crystal; space group; case; functional; defect formation energy [eV]
GeSi3C3Sn; Pm; neutral Sn_{Ge}, relative to the pure elements, supercell of 32 atoms; r2SCAN; 2.02